Simulation summary

MgNb2N2 (R-3m, no. 166), spin polarization neglected
functional: vdW-DF-cx
rigidity modulus: 133 GPa
Young's modulus: 331 GPa